compound & system & method & remark & E$_{mix}$ (reference: InSe and InS sheets of the same type) [meV atom⁻¹] \\
\hline
In$_{2}$SeS & freestanding sheet & r²SCAN & doubtful: the cell and its end members may not have kept one structure & 2.094 \\
In$_{4}$SeS$_{3}$ & freestanding sheet & rSCAN & doubtful: it includes the strain energy of another functional's geometry & 2.588 \\